Calculated properties

Y2GaInN4 (yttrium gallium indium nitride) [R3m, no. 160] | LAK | harmonic mean of the directional hole effective masses: 0.702 mₑ
Sc [Fm-3m] | WC | DOS within ~0.4 eV of EF: 1.792 states/eV per atom
BCCr [P-6m2, no. 187] | r2SCAN | DOS within ~0.2 eV of EF: 0.639 states/eV per atom | average electron speed at the Fermi level: 3.579 10⁵ m/s
cubic rhenium trioxide [Pm-3m, no. 221], pressure: 5 GPa | PBEsol | cell parameter a: 3.745 Å | ρ_calc: 7.407 g cm⁻³ | mean nearest-neighbour (NN) spacing: 1.872 Å | shortest O nearest-neighbour distance: 1.872 Å | maximum distance from O to its first-shell neighbors: 1.872 Å | change in cell volume: -1.841 %; vs expt.: ReO3 (D0_9, Pm-3m) at ambient pressure: a = 3.748 Å; ReO3 (Pm-3m) at ambient pressure: density = 7.43 g/cm³
Cu6MnO8 (copper manganese oxide) [R-3m, no. 166] | PBE (remark: doubtful) | net magnetic moment μ: 0.19 μB per atom
Cr3F6LiO2 [P2_1/c, no. 14] | r2SCAN | calculated band gap on the k-point mesh, which may exceed the true gap (0 if below 0.1 eV): 1.59 eV
gallium nitride, pressure: 9 GPa | PBE | εs: 10.1; vs expt.: GaN (wurtzite, P63mc) at ambient pressure: static permittivity = 8.9 (298 K)
BGaNP [P-6m2, no. 187] | PET-OMat-S+D3(BJ) (machine-learned potential) | average volume per atom: 15.7 Å^3/atom
Sc4InN5 (scandium indium nitride) [R-3m, no. 166], -1% uniaxial deformation along [11-20] | LDA | average volume per atom: 11.1 Å^3/atom
Cd3HgTe4 [Pm], -3% uniaxial strain along [010] | optB88-vdW (remark: doubtful: the gap is so narrow that the bands may be crossed or inverted) | calculated band gap: 0.07 eV; vs expt.: Cd0.75Hg0.25Te (alloy, F-43m): optical gap = 1.15 eV (film, electrodeposited as x = 0.72, annealed at 300 C with Hg loss, optical absorption)
V-In-Ga compound VIn2Ga [P4_2/mnm, no. 136] | PBE | net magnetic moment μ: 0.23 μB per atom
Mo3Al [Immm], +4.5% shear strain between [010] and [001] | rSCAN | DOS within ~0.2 eV of EF: 0.723 states/eV per atom | average electron speed at the Fermi level: 3.881 10⁵ m/s